KCu2NbS4 (Ama2), carriers: both / HSE06 hybrid DFT / electron mass in HSE06, in the lightest direction 1.34 mₑ / electron mass in HSE06, in the heaviest direction 33.16 mₑ / assured density-of-states mass of the electrons in HSE06 3.25 mₑ / complexity factor of the electrons in HSE06 2.9 / assured complexity factor of the electrons in HSE06 2.3 / least vertical distance from the electrons' band to the next, near its edge, in HSE06 0.01 eV